Computed values

crystal	space group	case	theory	remark	result
caesium metagermanate (Cs2GeO3)	P63, No. 173	-	PBEsol	-	theoretical smallest direct gap 2.35 eV
Pd3Au2Cd	P-3m1, No. 164	-	r²SCAN	-	lowest principal value of ρe-ph at 300 K from the r2SCAN functional 3.67 micro-ohm cm
Cs2ZnPb	Cmcm, No. 63	-	r²SCAN, from the elastic constants	-	compressional wave speed in the polycrystal 1.81 km/s; shear-wave speed in the polycrystal 0.86 km/s; Debye temperature θD calculated from elastic constants 76 K
Bi2Te	P-3m1	-	HSE06, intrinsic part, bands filled at 300 K	-	HSE06 SHC 597 ħ/e S/cm; SHC for spin along the spin-current direction (HSE06) 130 ħ/e S/cm
CdZnSbAs	P21/c, No. 14	-	r²SCAN	-	average volume per atom 24.1 A^3/atom
CsCl2F	R3m, No. 160	wavelength: 193	HSE06	-	birefringence Δn (λ = 193 nm, HSE06 bands) 1.105
Mg3BiN	P63/mmc	temperature: 600, bands: hse06, carriers: holes, doping: 19	strained cells' stresses (r²SCAN+rVV10)	-	AMSET input longitudinal modulus 149 GPa
Ru2CuAl3	Cmmm, No. 65	-	r²SCAN	-	magnetic moment per atom 0.00 μ_B/atom
Cs2MnZrNb2O6F6	C2/m, No. 12	-	r²SCAN+U+rVV10	-	theoretical smallest direct gap 2.88 eV
L12 FeNi3	Pm-3m, No. 221	-	PBEsol	-	mean current spin polarization ⟨P⟩ (e-ph scattering only) 92 %; maximum spin polarization of the phonon-limited current over all directions 92 %; magnitude of the mean phonon-limited current spin polarization 92 %; e-ph-limited resistivity at 300 K, minimised over current direction 2.05 micro-ohm cm
Sc3AsSe	P21/m, No. 11	-	r²SCAN	-	E_form -1.34 eV/atom
LiZrPdIn	F-43m, No. 216	-	r²SCAN	-	E_form -0.64 eV/atom
Ni2PdO4	Cmmm	-	r²SCAN+U with the gap of HSE06, with independent particles	-	extinction coefficient κ of the film at a wavelength of 248 nm 1.42; Re(ñ) of the film at 248 nm 3.12
VClF2	C2/m	temperature: 300	HSE06+D3	-	fractional four-phonon scattering rate Γ4/Γ_tot of heat-carrying phonons at 300 K from the HSE06 Boltzmann transport equation (BTE) 13.2 %; phonon mean free path at 50% cumulative lattice thermal conductivity at 300 K (BTE, HSE06) 21.1 nm
Y2Sn2O5S2	I4/mmm	-	G0W0@r²SCAN	-	G0W0 onset of fast impact ionisation for electrons 8.8 eV; theoretical G0W0 band gap used for the impact ionization rates 2.57 eV; hole energy at the onset of rapid impact ionization from G₀W₀ 7.2 eV; electron lifetime τ(Ec + 15 eV) from G_0W_0 1.05 fs
Be12BC5	P4/nmm, No. 129	-	r²SCAN	-	E_form -0.22 eV/atom
tantalum triselenide (TaSe3)	P21/m, No. 11	-	HSE06 with spin-orbit coupling	-	HSE06 band gap including spin–orbit coupling 0.00 eV; E_inv (HSE06, negative for inverted bands) -0.17 eV; HSE06 topological band gap 0.00 eV
GaAl4N5	I-4m2, No. 119	(101)-oriented surface	r²SCAN	may be polar	γ_surf 2.81 J/m²
Ca2Fe2N3	C2/m, No. 12	(001)-oriented surface	r²SCAN	-	γ_surf 1.06 J/m²
Ca8Pd7Ag	Pm-3m, No. 221	-	PBEsol	-	shear modulus G 24 GPa; elastic modulus (E) 63 GPa
Sr2NbVO6	I4/m, No. 87	-	r²SCAN+U with independent particles and r²SCAN+U's gap, at long wavelengths	-	long-wavelength birefringence in the independent-particle approximation 0.020; zero-frequency IPA refractive index n(0) 2.39
SrMo2O7	C2/c, No. 15	(100)-oriented surface	r²SCAN	-	γ_surf 0.19 J/m²
Ba2SrC6F5	P63/mmc, No. 194	-	r²SCAN	-	reflectance contrast between polarisations at 633 nm 72 points; imaginary part of the interband dielectric function averaged over 800–2500 nm 0.1; ⟨σ_abs⟩/V over the 700–1350 nm band for a small sphere in H₂O 41.3 μm² per μm³; ⟨σ_abs⟩/V over the 400–700 nm band for a small sphere in H₂O 3.5 μm² per μm³
iron distannide (FeSn2)	I4/mcm, No. 140	-	phonons alone in PBEsol, with the spins held in order, at 300 K	-	phonon-limited electrical resistivity at 300 K 35.13 micro-ohm cm; mean free path of conduction electrons at 300 K limited by lattice vibrations alone 19.1 nm